Calculated properties

rVV10 gives TiYMg<sub>6</sub> [P4/mmm, #123] (remark: doubtful: the run may have ended in a false, metastable or unconverged electronic or spin state) a density of states within about 0.4 eV of the Fermi level of 0.968 states/eV per atom and a largest spin moment on one atom of 0.001 μB.
HSE06 predicts that Ge<sub>Al</sub> (next to 6 Al, 3 Ta and 3 Zr) in Al<sub>2</sub>Ta<sub>3</sub>Zr<sub>3</sub>C<sub>4</sub> [P3m1, #156] (1 in 6) has a density of states within about 0.4 eV of the Fermi level of 0.258 states/eV per atom.
HISS gives B<sub>P</sub> (site 1 of 2) in PtMgP [Pmc2<sub>1</sub>, #26] (1 in 8) a density of states within about 0.4 eV of the Fermi level of 0.156 states/eV per atom.
r²SCAN+SOC gives Zr<sub>Sr</sub> in Ta<sub>4</sub>Sr<sub>3</sub>O<sub>12</sub> [Im-3, #204] (1 in 6) a density of states within about 0.4 eV of the Fermi level of 0.276 states/eV per atom.
r2SCAN gives Ag<sub>Cu</sub> in SnCu<sub>2</sub>Te<sub>3</sub> [Cm, #8] (1 in 10) a density of states within about 0.4 eV of the Fermi level of 0.171 states/eV per atom.
r2SCAN predicts that Li<sub>Ga</sub> in GaCuPdIr [F-43m, #216] (1 in 8) has a density of states within about 0.4 eV of the Fermi level of 0.527 states/eV per atom.
r2SCAN gives WRuO<sub>5</sub> [Pmma, #51] a density of states within about 0.4 eV of the Fermi level of 0.187 states/eV per atom.
PBEsol predicts that neutral V<sub>Al</sub> (next to 4 Ag and 8 Al) in Al<sub>5</sub>Ag<sub>6</sub> [Cm, #8] (33-atom cell) has a density of states within about 0.4 eV of the Fermi level of 0.312 states/eV per atom.
LDA predicts that Al<sub>2</sub>Co<sub>4</sub>NbTa [P4/mmm, #123] has a density of states within about 0.4 eV of the Fermi level of 0.719 states/eV per atom, a spin polarisation near the Fermi level of -2.45 %, a largest spin moment on one atom of 0.820 μB, a magnetocrystalline anisotropy (positive for an easy axis) of 0.016 meV/atom, a magnetocrystalline anisotropy per volume (positive for an easy axis) of 0.195 MJ/m³ and an orbital moment of the most magnetic element of 0.044 μB.
SCAN+rVV10 gives InHf<sub>4</sub>Te<sub>8</sub> [R-3m, #166] a density of states within about 0.4 eV of the Fermi level of 0.336 states/eV per atom.
r²SCAN+rVV10 predicts that Pb substituting for In (next to 6 Cu) in CoCuIn2 [P6/mmm] (1 in 18) has a density of states within about 0.4 eV of the Fermi level of 0.377 states/eV per atom, a spin polarisation near the Fermi level of -23.34 %, a net spin moment of the cell of 13.16 μB and a largest spin moment on one atom of 1.642 μB.
r2SCAN gives Ni<sub>2</sub>PtFe [I-4m2, #119] a density of states within about 0.4 eV of the Fermi level of 0.744 states/eV per atom, a spin polarisation near the Fermi level of -61.77 %, a shear modulus (Hill average) of 85.93 GPa, a Young's modulus (Hill average) of 227.4 GPa, an elastic constant C11 of 286.8 GPa and an elastic constant C12 of 178.9 GPa.
PBEsol predicts that PtPd2Cu9 [P4/mmm] has a density of states within about 0.4 eV of the Fermi level of 0.428 states/eV per atom.
r2SCAN predicts that O<sub>P</sub> (site 1 of 2) in La<sub>4</sub>P<sub>3</sub>F [Cmmm, #65] (1 in 12) has a density of states within about 0.4 eV of the Fermi level of 0.426 states/eV per atom.
r²SCAN+SOC gives Ta<sub>Nb</sub> (site 1 of 3) in V<sub>2</sub>Nb<sub>3</sub>CN<sub>4</sub> [P3m1, #156] (1 in 12) a density of states within about 0.4 eV of the Fermi level of 0.379 states/eV per atom.
r2SCAN predicts that a neutral Pt-on-Ge antisite (7-fold site) in PdNi5PtGe4 [P3m1] (33-atom cell) has a density of states within about 0.4 eV of the Fermi level of 0.588 states/eV per atom.